a Cr adatom on Pt(111) was studied in r2SCAN+rVV10, where its nearest-neighbor Pt distance at the saddle point of the minimum-barrier hop equals 2.44 Å, its hTS of the easiest hop (zero at the clean surface's outermost atom) equals 1.92 Å, its Bader charge at the transition state of the lowest-barrier hop equals 0.93 e and its size of the adatom's Hirshfeld spin moment at the activated state of the easiest hop equals 4.02 μB.